Simulation summary

Compound	Symmetry	System	Functional	Remark	Result
HgTe	-	(110) film, about 7 Å thick, with Se for the outermost Te	DFT (r2SCAN)	-	conduction band minimum below the vacuum level 4.9 eV
C15 ZrZn2	Fd-3m	Mo substituting for Zr, 1 in 8	DFT-PBE	doubtful	DOS within ~0.4 eV of EF 0.834 states/eV per atom